First-principles data

Task: estimate the a fit to the RPA's screening (on r2SCAN's bands) result for BeSiAs2 (Pna2_1).
Answer: screening wavenumber 1.24 Å⁻¹

Q: What does r2SCAN+rVV10 give for GaSb2S4Cl (P2_1/m)?
A: The mean atomic volume is 25.5 A^3/atom.

Task: estimate the DFT (r2SCAN) result for Pb12O17 (P2/m).
Answer: formation energy per atom -1.12 eV atom⁻¹

Task: estimate the DFT (r2SCAN) result for Ca3Ho3MnBi2 (P-62m).
Answer: formation energy per atom -0.54 eV atom⁻¹

Q: What does DFT (r2SCAN) give for Mo2TaC3 (P-62m)?
A: The mean atomic volume is 10.7 A^3/atom.

Q: What does r2SCAN+rVV10 give for LiTlIn2Se4 (R-3m)?
A: The bulk modulus B_0 is 48 GPa.

Task: estimate the DFT (r2SCAN) result for Zr4InN (P2/m).
Answer: mean atomic volume 19.6 A^3/atom

Task: estimate the r2SCAN+rVV10 result for IrP2O6 (C2/c).
Answer: formation energy per atom -1.79 eV atom⁻¹

Task: estimate the hybrid DFT (HSE06) result for Na3As (P6_3/m).
Answer: theoretical energy gap 0.00 eV

Task: estimate the DFT (r2SCAN) result for Bi6O8S (R-3).
Answer: mean atomic volume 18.7 A^3/atom

Q: What does DFT (r2SCAN) give for a neutral O vacancy in Ag15Cd4O20 (R3) (O-rich)?
A: The ΔE_f is 0.50 eV.

Task: estimate the DFT (r2SCAN) result for NaZr2Nb2Ge2O (P4/nmm).
Answer: volumetric mass density 6.40 g/cc, crystal binding energy relative to isolated atoms 5.61 eV atom⁻¹ and DOS at the Fermi level 0.359 per eV per atom

Task: estimate the DFT (r2SCAN) result for Pb2Zr6C5 (P-3m1).
Answer: formation energy per atom -0.83 eV atom⁻¹

Q: What does DFT (r2SCAN) give for the (110) surface of Ta2NbRe2 (I4/mmm)?
A: The surface energy is 3.17 J m-2.

Task: estimate the DFT (r2SCAN) result for the (011) surface of TiTa3Si2 (F222).
Answer: vacuum work function 3.85 eV

Task: estimate the DFT (r2SCAN) result for TaHf2GaO8 (Imm2).
Answer: modulus of elasticity in shear 103 GPa and Young modulus 268 GPa

Q: What does derived from r2SCAN, and from the RPA on the lowest face (on RPBE's orbitals, with r2SCAN's relaxation) give for AlInF6 (Fm-3m)?
A: The Griffith critical stress intensity factor from the random-phase approximation is 0.5 MPa √m.

Q: What does DFT (r2SCAN) give for Ti9PdO20 (I-4)?
A: The net spin moment is 0.00 Bohr magnetons per atom.

Q: What does DFT (r2SCAN) give for a ZrHf2LuN5(001) slab (Cmc2_1)?
A: The surface energy is 1.70 J m-2.

Task: estimate the DFT (r2SCAN) result for GaRu2Dy2Si3 (Pm).
Answer: volumetric mass density 7.87 g/cc and DOS at the Fermi level 0.319 per eV per atom

Task: estimate the DFT (r2SCAN) result for Pd9Ge2Te6 (Cm).
Answer: mean atomic volume 21.7 A^3/atom

Task: estimate the DD-r2SCANH result for Al6Sc4MgO16 (C2).
Answer: lowest direct band-to-band transition energy minus band gap in DD-r2SCANH 0.02 eV

Q: What does DFT (r2SCAN) give for Ba4RuO6 (I4/mmm)?
A: The modulus of elasticity in shear is 50 GPa and the Young modulus is 129 GPa.

Task: estimate the DFT (r2SCAN) result for Cu2ReO5 (C2/m).
Answer: mean atomic volume 13.6 A^3/atom

Q: What does DFT (r2SCAN) give for Pd6Si (Cmcm)?
A: The formation energy per atom is -0.31 eV atom⁻¹.

Q: What does r2SCAN+D4 give for a TaSc2S6(10-1) slab (C2/m)?
A: The surface energy is 0.19 J m-2.

Q: What does r2SCAN+U+rVV10 give for the (201) surface of Fe2Cr4O15 (C2)?
A: The surface energy is 0.19 J m-2.

Q: What does hybrid DFT (HSE06) give for rutile SnO2 (P4_2/mnm)?
A: The theoretical E_g (direct) is 2.82 eV.
As measured, SnO2 (P42/mnm) has a band gap of 3.6 eV (bulk).

Task: estimate the DFT (r2SCAN) result for an Os4Ta3Li(105) slab (I4/mmm).
Answer: surface energy 3.38 J m-2

Q: What does DFT (r2SCAN) give for Al6Ca4O13 (I-43m)?
A: The theoretical energy gap is 4.51 eV.

Q: What does a search for hops corrected in HSE06 (with a learned potential, which alone relaxed some or all structures) give for CdTiO3 (Pnma) (ion: O, by: vacancy, directions: 1) (remark: here with no correction for the supercell's size)?
A: The O vacancy migration barrier along the lowest-energy path (HSE06) is 0.32 eV.

Task: estimate the DFT (r2SCAN) result for BeBa4O5 (P2_1).
Answer: theoretical energy gap 3.48 eV